a-InGaZnO (In:Ga:Zn = 5:1:6), O atom (bonded to 2 In and 2 Zn; 2.83 Å from the defect) at an O vacancy with one H 3.3 Å away (charge -1; as H on metal; the missing O was bonded to 2 In and 2 Zn; the metals nearest to the vacant site are In at 1.6 Å, Zn at 1.8 Å, Zn at 2.0 Å, Zn at 2.3 Å and Zn at 3.6 Å); r2SCAN (remark: not checked against measurements; a learned potential made the glass; it may ionize in a larger cell; metals trap two of the electrons, and in HSE06 such forms are almost never as stable as charge +1; without the cell's charged background, about 0.2 eV higher per unit of positive charge; with the core hole its sign may differ); O 1s BE shift (initial state only) vs. mean O BE of the defect-free film -0.31 eV; O 1s binding energy shift in the initial-state approximation, relative to the same atom without the defect -0.39 eV
amorphous oxide of In and Ga in the atomic ratio 2:1, O atom (bonded to 3 In; 3.45 Å from the defect) at an O vacancy (charge 0; the missing O was bonded to 4 In; nearest metals In at 1.8 Å, In at 1.9 Å, In at 2.4 Å, In at 2.5 Å and Ga at 3.5 Å); r2SCAN (remark: not checked against measurements; a learned potential made the glass; with the core hole its sign may differ); O 1s BE shift (initial state only) vs. mean O BE of the defect-free film -0.45 eV; O 1s binding energy shift in the initial-state approximation, relative to the same atom without the defect -0.10 eV
a-InGaZnO (In:Ga:Zn = 2:3:1), O atom (bonded to 1 Ga and 3 Zn; 3.09 Å from the defect) at an O vacancy (charge 0; the missing O was bonded to 1 In and 2 Ga; nearest metals In at 1.3 Å, Ga at 1.8 Å, Ga at 2.4 Å, In at 3.3 Å and Zn at 3.5 Å); r2SCAN (remark: not checked against measurements; a learned potential made the glass; with the core hole its sign may differ); O 1s BE shift (initial state only) vs. mean O BE of the defect-free film 0.30 eV; O 1s binding energy shift in the initial-state approximation, relative to the same atom without the defect -0.06 eV
amorphous oxide of In and Ga in the atomic ratio 1:5, O atom (bonded to 1 In and 2 Ga; 3.17 Å from the defect) at interstitial H (charge +1; as a hydroxyl; nearest metals Ga at 2.4 Å, Ga at 2.5 Å, Ga at 2.6 Å, In at 2.8 Å and Ga at 2.8 Å); r2SCAN (remark: not checked against measurements; a learned potential made the glass; without the cell's charged background, about 0.2 eV higher per unit of positive charge; with the core hole its sign may differ); O 1s BE shift (initial state only) vs. mean O BE of the defect-free film 0.19 eV; O 1s binding energy shift in the initial-state approximation, relative to the same atom without the defect 0.06 eV